DFT results

| crystal | symmetry | case | theory | remark | result |
|---|---|---|---|---|---|
| MoSi2 | P6222 | cleavage on the (10-11) plane, C40 structure, a cut that shares one atomic plane's atoms between the two sides, with Si outermost on both sides | r2SCAN | r2SCAN probably overstates the clean faces' magnetism; treated as a metal, though r2SCAN gives it a small gap; this cut was chosen for its relaxed work, and a flat one may break fewer bonds | traction at a rigid opening displacement of 0.15 Å 19.7 GPa; traction at a rigid opening displacement of 0.3 Å 30.8 GPa; traction at a rigid opening displacement of 0.45 Å 35.5 GPa; traction at a rigid opening displacement of 0.55 Å 36.2 GPa; traction at a rigid opening displacement of 0.6 Å 36.0 GPa; traction at a rigid opening displacement of 0.8 Å 32.7 GPa |
| SiO<sub>2</sub> (α-cristobalite) (101) having 4.9 F per nm², with HF added at 0.6 per nm² | - | recoil ejection of H from the surface, outermost H coordinated to 1 O of the surface, one run after a 6.58 eV kick straight out along the normal, lateral cell area 1.63 nm², 0 K | r2SCAN molecular dynamics | - | peak retarding force on the recoiling hydrogen atom 5.50 eV/Å; outward z-displacement of H at max. force 0.53 angstrom; polar emission angle as the H comes clear of the surface 56 deg; parallel kinetic energy E<sub>∥</sub> of H on clearing the surface 0.60 eV; E<sub>kin</sub> of the slab at the instant the ejected H clears the surface 0.14 eV; maximum displacement magnitude among slab atoms when the H recoil has just cleared the surface 0.22 angstrom |
| zincblende Al<sub>0.67</sub>Sc<sub>0.33</sub>N containing substitutional Hf (8.33 at.%, cation basis) and C (8.33 at.%, anion basis) | - | stress-free, Al<sub>28</sub>Sc<sub>16</sub>Hf<sub>4</sub>C<sub>4</sub>N<sub>44</sub> SQS supercell, one configuration | r2SCAN+rVV10 | - | effective coordination number of aluminum 4.0; mean bond length around Al 1.927 angstrom; effective coordination number of scandium 4.0; mean bond length around Sc 2.085 angstrom; effective coordination number of hafnium 4.0; mean bond length around Hf 2.070 angstrom |
| monoclinic ZrO<sub>2</sub> | - | H-Y pair (H<sub>i</sub>–Y<sub>Zr</sub>), charge 0, atom: Y with 7 O at 2.16 to 2.36 Å and 1 H at 2.73 Å, part of the defect | PBEsol ΔSCF on r2SCAN geometries | such values missed their lab check, which had only other elements | Y 3d core-level binding energy shift relative to substitutional Y on the Zr site in charge state -1 0.35 eV |
| initially bare monoclinic HfO2(-111), then modified (O replaced by 2 Br: 3.1 per nm²) | - | recoil ejection of Hf from the surface, kick along the outward normal to the Hf atom, which has 5 Hf-O and 2 Hf-Br bonds to the surface and lies 2.43 Å below the highest atom, 1.31 nm² cell at 0 K | r2SCAN molecular dynamics | not checked against measurements; may be off, as the trajectory didn't conserve energy well; it passes close to another atom | minimum recoil energy for the Hf to leave as HfBr<sub>2</sub>O 17.4 eV |
| amorphous In-Ga oxide (In:Ga = 1:2) | - | In atom (bonded to 5 O; to 6 O without the defect; 3.90 Å from the defect) at interstitial H (charge -1; as H on metal; nearest metals Ga at 1.5 Å, Ga at 2.8 Å, Ga at 3.0 Å, Ga at 3.3 Å and In at 3.4 Å) | LAK on r2SCAN geometries | such values missed their lab check, which had only other elements; a learned potential made the glass; usually not the lowest form at this charge | ¹¹⁵In C_Q 296 MHz |
| β-Si<sub>3</sub>N<sub>4</sub>(0001) slab terminated by 6.0 NH<sub>2</sub> and 6.0 NH per square nanometer of surface | - | C atom (in a molecule with no bond to the surface; bonded to 3 H and C; one of 12 alike) of intact adsorbed Hf(OtBu)4, adsorbed at a surface density of 0.67 × 10¹⁴ per cm² | r2SCAN+rVV10 | - | d(C–H) 1.09 angstrom; length of the C–C bond 1.53 angstrom; height h above the top non-H atom of the adsorbate-free slab 3.1 angstrom |
| the reaction AlH(CH3)2* → Al(CH3)2* + H* on Al-terminated RuAl(100) precovered with 22.3 Ru per nm² | - | 1.07 nm² cell | rev-vdW-DF2 | the layer has a lower arrangement that the search missed; the program warned about an electronic state; the layer is metastable | TS Al···H distance (bond cleavage) 2.77 angstrom; magnitude of the imaginary vibrational wavenumber at the saddle point, slab kept rigid 301 cm-1; total net Bader charge of the adsorbed species in the TS geometry 0.66 e; ZPE correction to the forward barrier -0.03 eV |